| Compound | System | Theory | Remark | Energy penalty for interstitial occupancy by O relative to its most stable state there [eV] |
|---|---|---|---|---|
| O diffusion along the coincidence interface of Ru(0001) with Al-terminated α-Al2O3(0001) | domain-matched at 3:1 surface unit cells, 30° twist, Al2O3 carrying strains of -1.6% and -1.6% | DFT (PBEsol) | the same calculation in r2SCAN missed its lab check; an idealized interface; some host atoms leave their sites in the lowest form; the cell's two interfaces act on each other across the thin layer | 0.00 |